Calculated properties

Q: What does GFN1-xTB (tight binding) give for CGe13Si2 (P3m1)?
A: The density of states within about 0.4 eV of the Fermi level is 0.131 states/eV per atom.

Q: What does PBEsol give for Bi2Cr2Ra (I4/mmm) (under biaxial strain of -1% in the (110) plane)?
A: The strain normal to the (110) plane is 1.055 %.

Task: estimate the MS2 result for Nb3GeO6 (P6322) (+1.6% biaxial strain in (0001), no Poisson relaxation).
Answer: density of states within about 0.4 eV of the Fermi level 0.426 states/eV per atom

Q: What does r2SCAN+SOC give for PbTi4C2Se (P-6m2) (in the Zr4PbC2Se lattice)?
A: The density of states within about 0.2 eV of the Fermi level is 0.549 states/eV per atom.

Task: estimate the HSE06 result for GaPtV (P63/mmc) (remark: not the ground state; doubtful).
Answer: lowest optical phonon at the zone centre (negative if imaginary) 72.87 cm⁻¹

Q: What does r2SCAN+D3(BJ) give for ordered InGaTe1.5Se1.5 (Cm)?
A: The volume is 28.8 Å³ per atom.

Task: estimate the rev-vdW-DF2 result for N (Immm).
Answer: mean electron mass 1.94 electron masses

Task: estimate the optB88-vdW result for CrCs4Te4 (I-42m).
Answer: net moment 0.22 μB per atom